DFT results

compound	space group	system	functional	remark	CBM effective mass [m₀]
tetragonal N2 Ni1 O1 Sr3	P4/mmm	biaxially strained by +1.5% in the (001) plane	GGA-PBEsol	doubtful: the gap is so narrow that the bands may be inverted	2.85
CClN	R3m	-	r²SCAN+D4	-	1.05
hexagonal Cu1 Na1 Se1	P63/mmc	-	HSE	-	0.14
K2NbVS4	P-6m2	-	GGA-PBEsol	doubtful: the gap is so narrow that the bands may be inverted	0.88